orthorhombic Ga₃NP₂(010) surface (#44), 5.5 Å film | DFT-r2SCAN | electron affinity (EA): 4.9 eV
monoclinic HgZnSSe(010) surface (#6), 6.0 Å film | DFT-r2SCAN | electron affinity (EA): 4.1 eV
tetragonal Sc₂Ag₃ (#139) | DFT (LDA) | DOS near EF (about ±0.4 eV): 0.733 states/eV per atom
tetragonal CaNi₂Ga₂ (#139) | DFT-PBEsol | DOS near EF (about ±0.2 eV): 0.605 states/eV per atom | Voigt–Reuss–Hill shear modulus: 28.88 GPa | Young's modulus (Voigt–Reuss–Hill average): 78.83 GPa | single-crystal elastic constant C11: 138.2 GPa | single-crystal elastic constant C12: 58.55 GPa | single-crystal elastic constant C13: 89.02 GPa